Calculated properties

We ran TASK on an interstitial C defect in the near-interface region of a SiO2/4H-SiC(1-100) stack (2.4 Å into the 4H-SiC from interface 1, bonded to 1 C + 2 Si at charge +2, bonded to 1 C + 3 Si at charge -2) (remark: one site in one model; the defect moves or rebonds away from this site; its depth differs with its charge; the same calculation in HSE06 missed its lab check) and found that its effective U for charge state +1 is 0.58 eV, its effective U for charge state 0 is 0.88 eV and its effective U for charge state -1 is 0.47 eV.